According to DFT (r2SCAN), Hf on Si's site in 4H-SiC (P63mc) (4H polytype, charge 0, on the Si site with 4 C at 1.88 to 1.89 Å) has a mean Bader charge on 4 C atoms at 2.1 Å from the defect centre of -2.58 e, a q_Bader(C) for one atom 3.0 Å from the defect center of -2.72 e, a mean Bader charge on 9 Si atoms at 3.1 Å from the defect centre of 2.74 e, a q_Bader(Si) for one atom 3.2 Å from the defect center of 2.73 e, a mean Bader charge on 2 C atoms at 3.6 Å from the defect centre of -2.73 e and a q_Bader(Si) for one atom 4.9 Å from the defect center of 2.72 e.
According to LC-ωPBE-D3(BJ)/SMD//B3LYP-D4, the aqueous cleavage of the Ge-O bond of GeCl2(OH)-OGeH3 (a cluster model of GeO2) by H2O2 (keeping its O-O bond) (3 further explicit waters, etchant at 1 mol/L, associative path) (remark: this method missed its lab check; in ωB97M-V/SMD it lies below a neighboring minimum, so is no barrier from that side) has a ΔG at 25 °C from the separated reactants to the first transition state (Ge–O bond formation with hydrogen transfer) of 37.2 kJ/mol and a TS2 free energy referenced to the free reactants (H-transfer step, T = 25 °C) of 45.7 kJ/mol.
According to r2SCAN+rVV10, initially bare Si0.5Ge0.5(100), with buckled dimers (p(2×2)), after adsorbing 9.8 F per nm² (1.23 nm² cell) (remark: a rebuilt layer, which a real surface needn't reach; one random arrangement of the alloy) has a Q_Bader (mean, before modification) of surface Si that ends up bonded to 1 added F of 0.06 e, an avg. Bader partial charge, surface Si carrying 1 added F, after modification of 0.97 e, a mean interatomic distance prior to modification along the retained back-bonds to Ge and Si neighbours, for surface Si later bound to 1 newly introduced F of 2.370 Å and a post-modification mean length of intact back-bonds to Ge and Si at surface Si sites with 1 added F of 2.402 Å.
At the DFT (r2SCAN) level, a Zn atom (bonded to 4 O; 2.45 Å from the defect) at interstitial H (charge +1; as a hydroxyl; nearest metals Zn at 2.5 Å, Zn at 2.5 Å, In at 2.6 Å, Zn at 2.7 Å and In at 2.7 Å) in amorphous 1:1:4 indium-gallium-zinc oxide (remark: such values missed their lab check; a learned potential made the glass; includes a lasting rearrangement of the glass) shows a C_Q(⁶⁷Zn) of -15.4 MHz and a quadrupolar asymmetry parameter ηQ of 0.57.
At the DD-PBE0 level, an O vacancy occupied by two H in amorphous In-Zn oxide with In:Zn = 1:1 (remark: a learned potential made the glass; not checked against measurements) shows a lowest single-hop barrier, standard deviation over sites (q = 0, H moves among the metals) of 0.17 eV.
According to ωB97M-V//ωB97X-D3(BJ), the gas-phase dissociative ionization e⁻ + RhCp(NCMe) → RhCp + MeCN⁺ + 2 e⁻ (NCMe: acetonitrile) (remark: not checked against measurements) has a thermodynamic energy threshold E_thr at 0 K of 12.84 eV.
According to HSE06 on r2SCAN geometries, an In atom (bonded to 6 O; 2.49 Å from the defect) at interstitial H (charge +1; as a hydroxyl; nearest metals In at 2.5 Å, Zn at 2.5 Å, Zn at 2.7 Å, Zn at 2.7 Å and In at 2.7 Å) in a-InGaZnO4 model prepared by cooling at 270 K/ps (remark: such values missed their lab check, which had only other elements; a learned potential made the glass) has a ¹¹⁵In C_Q of -106 MHz.
According to DFT (r2SCAN), an O atom (bonded to 1 In and 3 Zn at 1.93 to 2.45 Å) in amorphous In-Zn oxide (In:Zn = 2:1) (defect-free, quenched sample 1) (remark: such values missed their lab check; a learned potential made the glass) has an oxygen-17 quadrupolar coupling C_Q of -1.54 MHz and a quadrupolar asymmetry parameter ηQ of 0.61.
According to DFT (r2SCAN), bismuth substituting for indium (Bi_{In}) in cubic indium sesquioxide (on the In site with 6 O neighbours at a mean 2.19 Å, net spin 0 μB at charge +2 and 1 μB at charge +1, in a metastable form at charge +2) has a configuration-coordinate difference ΔQ between the q = +2 and q = +1 equilibrium geometries of 1.46 amu^½ Å and a maximum atomic displacement between charge states +2 and +1 of 0.11 Å.
At the r2SCAN + Boltzmann transport with a constant mean free path level, Heusler Ni2NbGa (Fm-3m) (r2SCAN structure) (remark: not checked against measurements; the lattice has imaginary phonons at 295 K in one or more functionals) shows an orbital contribution to the transverse MR ratio (3-axis avg., B·λ = 100 T·nm) of 0.58 %, an orbital contribution to the transverse MR ratio (3-axis avg., B·λ = 1000 T·nm) of 35 %, a relative resistivity change from orbital motion in a longitudinal magnetic field, averaged over three axes at Bℓ = 100 T nm of 0.21 % and a relative resistivity change from orbital motion in a longitudinal magnetic field, averaged over three axes at Bℓ = 1000 T nm of 4.1 %.
At the harmonic transition-state theory on rev-vdW-DF2 level, the reaction Ru(chd)(CO)3* → Ru(CO)3* + chd* on Ru(0001) precovered with 5.0 O per nm² (1.59 nm² cell, chd: 1,3-cyclohexadiene) (remark: this method missed its lab check on clean surfaces' barriers; the path may rise further; only an estimate, as no saddle converged; may be too fast, as any rise to the separated fragments isn't counted) shows a log10 kf(200 °C) in s⁻¹ of -15.6, a log10 kf(300 °C) in s⁻¹ of -10.3 and a log10 kf(400 °C) in s⁻¹ of -6.5.
At the DFT (r2SCAN) level, Ge-doped antipolar o-Hf0.5Zr0.5O2 (Pbca) with Ge on 6.25% of cation sites and 3.12% of O sites vacant without charge compensation (stress-free, one quasi-random Hf15Zr15Ge2O62 cell) (remark: not checked against measurements) shows a pseudocubic short-axis length of 5.017 Å, a middle pseudocubic lattice parameter of 5.103 Å and a longest pseudocubic lattice parameter of 5.265 Å.